Calculated properties

formula	symmetry	system	functional	calculated widest band gap in the vicinity of the Fermi level [eV]	calculated electronic gap between occupied and empty levels [eV]	observed
Ge1 Li2 S4 Sn1	Cm	-	CAM-B3LYP	5.341	5.341	-
Ag1 Al1 Te2	I-42d	Cr_Al center, 1/10 substitution	r2SCAN	1.207	0.000	undoped Ag1 Al1 Te2 (chalcopyrite, I-42d): band gap 2.27 eV (300 K)
Ge4 S2 Sn1 Te3	Cm	O_S center (3-fold site), 1/6 substitution	PBEsol	0.383	0.383	-
O4 Si1 Zr1	I41/amd	Se_O center, 1/32 substitution	HSE06	4.471	4.471	undoped O4 Si1 Zr1 (body-centred tetragonal, I41/amd): band gap 6.5 eV (approximate)